{"compound": "Al2AsBi", "space_group": "R3m, no. 160", "system": "using the Al2AsSb cell parameters", "method": "B3PW91", "calculated direct gap E_g,dir [eV]": 0.997}
{"compound": "TaNb5Te6", "space_group": "P-62m", "method": "r2SCAN", "electronic density of states near the Fermi level (within about 0.4 eV) [states/eV per atom]": 0.654, "highest zone-center phonon frequency of the computed cell [1/cm]": 231.9, "ΔE_mix vs. P-6m2 NbTe and P-6m2 TaTe [meV per atom]": -3.014}
{"compound": "In3NP2", "space_group": "Imm2, no. 44", "method": "r2SCAN+D3(BJ)", "remark": "doubtful: it includes the strain energy of another functional's geometry", "formation energy per atom [eV per atom]": -0.21}
{"compound": "vanadium diantimonide (VSb2)", "space_group": "I4/mcm, no. 140", "system": "under biaxial strain of -3% in the (110) plane, other dimensions fixed", "method": "r2SCAN+D3(BJ)", "electronic density of states near the Fermi level (within about 0.2 eV) [states/eV per atom]": 0.635, "elastic strain energy [meV per atom]": 33.73, "half-trace of the in-plane stress tensor (compression negative) [GPa]": -9.935}